| Crystal | Symmetry | Case | Functional | Remark | Result |
|---|---|---|---|---|---|
| Cu$_{2}$MnGeO$_{4}$ | I$\bar{4}$ | - | r²SCAN+U | the magnetic order is undecided | maximum local magnetic moment 4.06 Bohr magnetons; saturation magnetic polarisation J$_{s}$ 0.59 T; magnitude of the spin polarization at the Fermi level 98 %; E(lowest non-FM order) − E(FM) 1 meV per magnetic atom |
| MgIr$_{2}$Si$_{4}$O$_{12}$ | P$\bar{1}$ | - | r²SCAN+rVV10 | - | atomic volume 11.9 Å3/atom |
| Ti$_{2}$WCo$_{9}$(20$\bar{2}$1) surface | P$\bar{3}$m1 | - | r2SCAN meta-GGA | - | E$_{vac}$ − E$_{F}$ 5.02 eV |
| lithium hexafluorotitanate | P4$_{2}$/mnm | - | r2SCAN meta-GGA | - | density 3.08 g/cm^3; energy relative to competing phases -52 meV atom⁻¹; cohesive energy (E$_{coh}$) 4.96 eV/atom |
| Cs$_{8}$VAs$_{14}$O$_{3}$F | P1 | - | HSE06 hybrid DFT | - | calculated minimum direct energy gap 2.12 eV; calculated band-gap energy (incl. SOC) 2.07 eV |
| Li$_{2}$LaFe$_{4}$As$_{4}$ | I4/mmm | - | r2SCAN meta-GGA | - | maximum local magnetic moment 2.79 Bohr magnetons; saturation magnetic polarisation J$_{s}$ 0.00 T; magnitude of the spin polarization at the Fermi level 0.00 %; E(lowest non-FM order) − E(FM) -103 meV per magnetic atom |
| Co$_{5}$Al$_{4}$Si(105) surface | P4/mmm | - | r2SCAN meta-GGA | - | E$_{vac}$ − E$_{F}$ 4.86 eV |
| CaMg2Pd | Cmcm | - | r2SCAN meta-GGA | - | shear modulus 20 GPa; tensile modulus 52 GPa |
| Cu4MgRh3O8 | R-3m | - | r2SCAN meta-GGA | - | shear modulus 46 GPa; tensile modulus 126 GPa |
| ScAs$_{3}$S$_{6}$ | R3 | - | r²SCAN+rVV10 | - | net magnetization 0.00 Bohr magnetons per atom |
| Mg$_{2}$HfV$_{2}$O$_{6}$ | Pnma | double counting: following, bands: pbesol, kelvin: 600 | PBEsol+DMFT at 600 K | - | magnetic-ion PDOS normalized to the total DOS at the poorer DMFT gap edge (0 when the gap is absent or determined by a wide band) 50 % |
| TiMo$_{6}$Se$_{6}$S$_{2}$ | R$\bar{3}$ | - | r2SCAN meta-GGA | - | maximum local magnetic moment 1.28 Bohr magnetons; saturation magnetic polarisation J$_{s}$ 0.00 T; magnitude of the spin polarization at the Fermi level 0.00 %; E(lowest non-FM order) − E(FM) -18 meV per magnetic atom |